Calculated properties

Compound & Symmetry & Theory & Result \\
\hline
BaCeTcN4 & P21/m & DFT (r2SCAN) & hole effective mass along the b axis 7.2 m_0; hole band mass in a direction inclined at 13° to [100] 18 m_0 \\
Br4 Cl3 S1 Ti3 & P3, #143 & r2SCAN+U+rVV10 shifted to the HSE06 gap & calculated excess of the optical onset over the energy gap 0.04 eV; lowest photon energy with direct absorption coefficient α$_{dir}$ ≥ 10 μm⁻¹ 2.54 eV; α$_{dir}$(589 nm) 0.00 per μm; ideal solar conversion efficiency of a 0.5 micron thick PV cell without phonon-assisted absorption 12.8 % \\
Ag8 Se6 Te1 & Pmn2$_{1}$, #31 & r2SCAN shifted to the HSE06 gap & long-wavelength refractive index 3.54; ion-clamped dielectric constant 12.5; refractive index at 589 nm 3.81; Δn (long-wavelength limit) 0.864; Δn(589 nm) 0.224; lowest photon energy with direct absorption coefficient α$_{dir}$ ≥ 1 μm⁻¹ 1.06 eV \\
C2 Hf8 N3 & C2/m, #12 & DFT (r2SCAN) & single-crystal elastic constant C11 355 GPa; single-crystal elastic constant C12 107 GPa; single-crystal elastic constant C13 121 GPa; single-crystal elastic constant C22 386 GPa; single-crystal elastic constant C23 130 GPa; single-crystal elastic constant C33 359 GPa \\